Calculated properties

[r²SCAN on HSE06 geometries] anatase titanium dioxide, Mg substituting for Ti complexed with N substituting for O, charge 0, spin 1/2, about Cs symmetry, nucleus: Ti with 6 O at 1.90 to 1.97 Å, 4.5 Å from the atom with the most spin, mean of 2 alike (remark: in a test radical the isotropic part was over 25% off the all-electron value): isotropic ⁴⁷Ti hyperfine coupling a = -0.67 MHz, axial ⁴⁷Ti hyperfine coupling b (A∥ = a + 2b) = -0.11 MHz